{"formula": "anion dissociation (SnH2Br2⁻ → SnH2Br⁻ + Br, gas phase)", "xc": "ωB97M-V//ωB97X-D3(BJ)", "remark": "not checked against measurements", "0 K dissociation energy [eV]": 2.21}
{"formula": "zinc-blende InAs", "sg": "F-43m", "case": "Ta on In's site, charge +2, no free-carrier scattering, 1e20 defects/cm³", "xc": "r2SCAN + T-matrix and Boltzmann transport", "remark": "this method missed its lab check on dopants that give free carriers; the defect's scattering is probably a little low; the change in the bonds probably reaches beyond the atoms calculated; the host's gap nearly or wholly closes in this functional", "κ_L at 200 K [W/m-K]": 18.8, "κ_L at 400 K [W/m-K]": 10.7, "κ_L at 600 K [W/m-K]": 7.37}
{"formula": "[GeF(OH)4]- (solvent: water)", "case": "trig. bipyramidal, 2S + 1 = 1", "xc": "ωB97M-V/SMD//B3LYP-D4 with no outer waters", "IAO charge on Ge [e]": 1.75, "F ligand charge (IAO) [e]": -0.67, "mean q_IAO per OH ligand [e]": -0.52, "maximum hydrogen IAO charge [e]": 0.399}
{"formula": "low-density a-InGaZnO4 (ρ = 5.24 g/cm³)", "case": "O atom (neighbours Zn at 1.92 Å (which has 4 O), Zn at 2.01 Å (3 O), In at 2.07 Å (5 O), In at 2.42 Å (5 O)), sample 1, generated by quenching, no defect introduced, smeared by 1 eV, energy axis anchored to the peak position measured for ZnO", "xc": "LAK with a full core hole on r2SCAN geometries", "remark": "such values missed their lab check; a learned potential made the glass", "O K-edge onset energy (σ = 0.25 Mb) [eV]": 531.45, "centre of gravity of the oxygen K-edge X-ray absorption spectrum over 528–548 eV [eV]": 538.46, "photon energy of the 1st of 4 absorption maxima at the oxygen K edge [eV]": 532.8, "O K-edge XAS peak position (peak 2 of 4) [eV]": 535.8, "O K-edge photoabsorption peak location (no. 3 of 4) [eV]": 539.5, "4th peak energy in O K-XANES (of 4 peaks) [eV]": 543.9}